{"compound": "amorphous indium gallium zinc oxide with an atomic ratio of In:Ga:Zn = 1:2:1", "system": "O atom (bonded to 1 In and 2 Ga; to 1 In and 3 Ga without the defect; 1.55 Å from the defect) at interstitial H (charge -1; as a hydroxyl; nearest metals Ga at 2.4 Å, In at 2.5 Å, Ga at 2.8 Å, Ga at 2.9 Å and In at 3.0 Å)", "method": "r²SCAN", "remark": "not checked against measurements; a learned potential made the glass; it may ionize in a larger cell; metals trap two of the electrons, and in HSE06 such forms are almost never as stable as charge +1; includes a lasting rearrangement of the glass; without the cell's charged background, about 0.2 eV higher per unit of positive charge; with the core hole its sign may differ", "O 1s binding energy shift in the initial-state approximation, relative to the O mean in the pristine film [eV]": 0.03, "change in the atom's initial-state O 1s binding energy on introducing the defect [eV]": 0.08}
{"compound": "amorphous InGaZnO4 of low density (5.24 g/cm³)", "system": "O atom (bonded to 4 In; 3.46 Å from the defect) at an O vacancy (charge 0; the missing O was bonded to 1 In and 2 Zn; nearest metals In at 1.7 Å, Zn at 1.7 Å, Zn at 2.9 Å, Ga at 3.1 Å and Ga at 3.3 Å)", "method": "r²SCAN", "remark": "not checked against measurements; a learned potential made the glass; with the core hole its sign may differ", "O 1s binding energy shift in the initial-state approximation, relative to the O mean in the pristine film [eV]": 0.03, "change in the atom's initial-state O 1s binding energy on introducing the defect [eV]": -0.29}
{"compound": "amorphous In-Ga-Zn oxide (In:Ga:Zn = 1:3:2)", "system": "O atom (bonded to 2 Ga and 1 Zn; 3.01 Å from the defect) at an O vacancy (charge +2; the missing O was bonded to 1 Ga and 2 Zn; nearest metals Zn at 2.4 Å, Zn at 2.6 Å, Ga at 2.8 Å, Ga at 3.4 Å and Ga at 3.4 Å)", "method": "r²SCAN", "remark": "not checked against measurements; a learned potential made the glass; without the cell's charged background, about 0.2 eV higher per unit of positive charge; with the core hole its sign may differ", "O 1s binding energy shift in the initial-state approximation, relative to the O mean in the pristine film [eV]": 0.28, "change in the atom's initial-state O 1s binding energy on introducing the defect [eV]": -0.07}
{"compound": "amorphous In-Zn-O with In:Zn = 1:1", "system": "O atom (bonded to 2 In and 3 Zn; to 2 In and 2 Zn without the defect; 3.15 Å from the defect) at interstitial H (charge -1; as a hydroxyl; nearest metals Zn at 2.3 Å, In at 2.5 Å, In at 2.6 Å, In at 2.8 Å and In at 2.8 Å)", "method": "r²SCAN", "remark": "not checked against measurements; a learned potential made the glass; metals trap two of the electrons, and in HSE06 such forms are almost never as stable as charge +1; includes a lasting rearrangement of the glass; without the cell's charged background, about 0.2 eV higher per unit of positive charge; with the core hole its sign may differ", "O 1s binding energy shift in the initial-state approximation, relative to the O mean in the pristine film [eV]": 0.06, "change in the atom's initial-state O 1s binding energy on introducing the defect [eV]": -0.09}
{"compound": "amorphous In-Ga-O with In:Ga = 3:1", "system": "O atom (bonded to 3 In; 3.77 Å from the defect) at interstitial H (charge -1; as a hydroxyl; nearest metals In at 2.6 Å, In at 2.8 Å, In at 2.8 Å, In at 2.9 Å and Ga at 3.0 Å)", "method": "r²SCAN", "remark": "not checked against measurements; a learned potential made the glass; the structure isn't a minimum in HSE06; it may ionize in a larger cell; metals trap two of the electrons, and in HSE06 such forms are almost never as stable as charge +1; includes a lasting rearrangement of the glass; without the cell's charged background, about 0.2 eV higher per unit of positive charge; with the core hole its sign may differ", "O 1s binding energy shift in the initial-state approximation, relative to the O mean in the pristine film [eV]": -0.44, "change in the atom's initial-state O 1s binding energy on introducing the defect [eV]": -0.16}
{"compound": "amorphous indium gallium zinc oxide with an atomic ratio of In:Ga:Zn = 4:2:3", "system": "O atom (bonded to 1 In, 1 Ga and 2 Zn; 2.61 Å from the defect) at an O vacancy holding one H (charge +1; as H on metal; the missing O was bonded to 2 In and 2 Ga; nearest metals Ga at 1.8 Å, Ga at 2.1 Å, In at 2.5 Å, In at 2.5 Å and Zn at 3.2 Å)", "method": "r²SCAN", "remark": "not checked against measurements; a learned potential made the glass; without the cell's charged background, about 0.2 eV higher per unit of positive charge; with the core hole its sign may differ", "O 1s binding energy shift in the initial-state approximation, relative to the O mean in the pristine film [eV]": 0.30, "change in the atom's initial-state O 1s binding energy on introducing the defect [eV]": -0.16}
{"compound": "amorphous In3GaZn2O8 with an amorphous Al2O3 overlayer", "system": "model's only O atom bonded to one Al, one Ga and one Zn in the amorphous In3GaZn2O8 in a stack", "method": "PBEsol on HSE06 geometries", "remark": "atoms' shifts narrowly missed their lab check; one small model of the interface", "initial-state O 1s core-level shift relative to the mean line inside amorphous In3GaZn2O8 [eV]": -0.56}
{"compound": "amorphous In-Ga-Zn oxide (In:Ga:Zn = 3:1:1)", "system": "O atom (bonded to 2 In and 1 Ga; 2.77 Å from the defect) at interstitial H (charge -1; as H on metal; nearest metals Zn at 1.7 Å, In at 1.9 Å, In at 3.0 Å, In at 3.3 Å and Ga at 3.4 Å)", "method": "r²SCAN", "remark": "not checked against measurements; a learned potential made the glass; usually not the lowest form at this charge; without the cell's charged background, about 0.2 eV higher per unit of positive charge; with the core hole its sign may differ", "O 1s binding energy shift in the initial-state approximation, relative to the O mean in the pristine film [eV]": 0.21, "change in the atom's initial-state O 1s binding energy on introducing the defect [eV]": -0.07}
{"compound": "amorphous In-Ga-O with In:Ga = 1:1", "system": "O atom (bonded to 2 Ga; 3.32 Å from the defect) at an O vacancy holding one H (charge -1; as H on metal; the missing O was bonded to 3 In; nearest metals In at 1.6 Å, In at 2.1 Å, Ga at 3.1 Å, In at 3.5 Å and In at 3.6 Å)", "method": "r²SCAN", "remark": "not checked against measurements; a learned potential made the glass; it may ionize in a larger cell; metals trap two of the electrons, and in HSE06 such forms are almost never as stable as charge +1; without the cell's charged background, about 0.2 eV higher per unit of positive charge; with the core hole its sign may differ", "O 1s binding energy shift in the initial-state approximation, relative to the O mean in the pristine film [eV]": 0.05, "change in the atom's initial-state O 1s binding energy on introducing the defect [eV]": 0.36}
{"compound": "amorphous indium gallium zinc oxide with an atomic ratio of In:Ga:Zn = 2:1:1", "system": "O atom (bonded to 1 In, 1 Ga and 1 Zn; 3.89 Å from the defect) at an O vacancy (charge 0; the missing O was bonded to 3 In and 1 Zn; nearest metals In at 1.8 Å, In at 2.0 Å, Zn at 2.1 Å, In at 2.6 Å and Ga at 3.3 Å)", "method": "r²SCAN", "remark": "not checked against measurements; a learned potential made the glass; with the core hole its sign may differ", "O 1s binding energy shift in the initial-state approximation, relative to the O mean in the pristine film [eV]": -0.02, "change in the atom's initial-state O 1s binding energy on introducing the defect [eV]": -0.04}
{"compound": "amorphous indium gallium zinc oxide with an atomic ratio of In:Ga:Zn = 5:1:6", "system": "O atom (bonded to 3 In and 1 Ga; 3.36 Å from the defect) at interstitial H (charge +1; as a hydroxyl; nearest metals Zn at 2.4 Å, Zn at 2.4 Å, In at 2.5 Å, Zn at 2.8 Å and In at 2.9 Å)", "method": "r²SCAN", "remark": "not checked against measurements; a learned potential made the glass; without the cell's charged background, about 0.2 eV higher per unit of positive charge; with the core hole its sign may differ", "O 1s binding energy shift in the initial-state approximation, relative to the O mean in the pristine film [eV]": 0.12, "change in the atom's initial-state O 1s binding energy on introducing the defect [eV]": 0.03}
{"compound": "am-In2O3", "system": "O atom (bonded to 4 In; 2.94 Å from the defect) at interstitial H (charge -1; as H on metal; nearest metals In at 1.9 Å, In at 1.9 Å, In at 2.7 Å, In at 2.7 Å and In at 3.4 Å)", "method": "r²SCAN", "remark": "not checked against measurements; a learned potential made the glass; usually not the lowest form at this charge; includes a lasting rearrangement of the glass; without the cell's charged background, about 0.2 eV higher per unit of positive charge; with the core hole its sign may differ", "O 1s binding energy shift in the initial-state approximation, relative to the O mean in the pristine film [eV]": 0.43, "change in the atom's initial-state O 1s binding energy on introducing the defect [eV]": 0.07}
{"compound": "amorphous In-Ga oxide (In:Ga = 1:2)", "system": "O atom (bonded to 2 In and 1 Ga; 3.98 Å from the defect) at interstitial H (charge +1; as a hydroxyl; nearest metals Ga at 2.4 Å, In at 2.5 Å, Ga at 2.6 Å, In at 2.7 Å and Ga at 2.8 Å)", "method": "r²SCAN", "remark": "not checked against measurements; a learned potential made the glass; without the cell's charged background, about 0.2 eV higher per unit of positive charge; with the core hole its sign may differ", "O 1s binding energy shift in the initial-state approximation, relative to the O mean in the pristine film [eV]": -0.20, "change in the atom's initial-state O 1s binding energy on introducing the defect [eV]": 0.12}
{"compound": "amorphous indium gallium zinc oxide with an atomic ratio of In:Ga:Zn = 1:3:6", "system": "O atom (bonded to 1 Ga and 3 Zn; 2.84 Å from the defect) at interstitial H (charge -1; as H on metal; nearest metals Ga at 1.6 Å, Ga at 2.3 Å, Zn at 2.6 Å, Zn at 3.1 Å and Zn at 3.3 Å)", "method": "r²SCAN", "remark": "not checked against measurements; a learned potential made the glass; usually not the lowest form at this charge; without the cell's charged background, about 0.2 eV higher per unit of positive charge; with the core hole its sign may differ", "O 1s binding energy shift in the initial-state approximation, relative to the O mean in the pristine film [eV]": -0.52, "change in the atom's initial-state O 1s binding energy on introducing the defect [eV]": -0.09}
{"compound": "amorphous In-Ga-O with In:Ga = 2:1", "system": "O atom (bonded to 2 In and 1 Ga; 2.95 Å from the defect) at an O vacancy holding two H (charge 0; as two H on metals; the missing O was bonded to 3 In and 1 Ga; nearest metals Ga at 1.9 Å, In at 2.2 Å, In at 2.3 Å, In at 2.5 Å and In at 3.4 Å)", "method": "r²SCAN", "remark": "not checked against measurements; a learned potential made the glass; with the core hole its sign may differ", "O 1s binding energy shift in the initial-state approximation, relative to the O mean in the pristine film [eV]": -0.48, "change in the atom's initial-state O 1s binding energy on introducing the defect [eV]": 0.11}
{"compound": "amorphous In-Zn-O with In:Zn = 1:3", "system": "O atom (bonded to 2 In and 2 Zn; 3.18 Å from the defect) at an O vacancy holding one H (charge +1; as H on metal; the missing O was bonded to 2 In and 2 Zn; nearest metals Zn at 1.8 Å, In at 2.2 Å, In at 2.4 Å, Zn at 2.6 Å and Zn at 3.0 Å)", "method": "r²SCAN", "remark": "not checked against measurements; a learned potential made the glass; without the cell's charged background, about 0.2 eV higher per unit of positive charge; with the core hole its sign may differ", "O 1s binding energy shift in the initial-state approximation, relative to the O mean in the pristine film [eV]": 0.57, "change in the atom's initial-state O 1s binding energy on introducing the defect [eV]": 0.19}
{"compound": "amorphous In-Ga-Zn oxide (In:Ga:Zn = 5:1:3)", "system": "O atom (bonded to 3 In and 1 Zn; 3.17 Å from the defect) at an O vacancy holding two H (charge +2; as one H on metal and a hydroxyl; the missing O was bonded to 3 In and 1 Zn; nearest metals In at 2.1 Å, In at 2.1 Å, In at 2.6 Å, Zn at 2.7 Å and In at 3.6 Å)", "method": "r²SCAN", "remark": "not checked against measurements; a learned potential made the glass; includes a lasting rearrangement of the glass; without the cell's charged background, about 0.2 eV higher per unit of positive charge; with the core hole its sign may differ", "O 1s binding energy shift in the initial-state approximation, relative to the O mean in the pristine film [eV]": 0.43, "change in the atom's initial-state O 1s binding energy on introducing the defect [eV]": 0.02}
{"compound": "amorphous indium gallium zinc oxide with an atomic ratio of In:Ga:Zn = 1:1:4", "system": "O atom (bonded to 1 Ga and 3 Zn; 3.68 Å from the defect) at an O vacancy holding two H (charge +2; as one H on metal and a hydroxyl; the missing O was bonded to 1 Ga and 2 Zn; nearest metals Ga at 1.8 Å, Zn at 1.9 Å, Zn at 2.9 Å, Ga at 3.3 Å and Zn at 3.4 Å)", "method": "r²SCAN", "remark": "not checked against measurements; a learned potential made the glass; without the cell's charged background, about 0.2 eV higher per unit of positive charge; with the core hole its sign may differ", "O 1s binding energy shift in the initial-state approximation, relative to the O mean in the pristine film [eV]": 0.48, "change in the atom's initial-state O 1s binding energy on introducing the defect [eV]": 0.06}
{"compound": "amorphous indium gallium zinc oxide with an atomic ratio of In:Ga:Zn = 3:2:1", "system": "O atom (bonded to 3 In; 2.87 Å from the defect) at an O vacancy (charge 0; the missing O was bonded to 3 In and 1 Ga; nearest metals Ga at 1.4 Å, In at 1.8 Å, In at 2.3 Å, In at 2.9 Å and Ga at 3.7 Å)", "method": "r²SCAN", "remark": "not checked against measurements; a learned potential made the glass; the structure isn't a minimum in HSE06; with the core hole its sign may differ", "O 1s binding energy shift in the initial-state approximation, relative to the O mean in the pristine film [eV]": -0.24, "change in the atom's initial-state O 1s binding energy on introducing the defect [eV]": 0.07}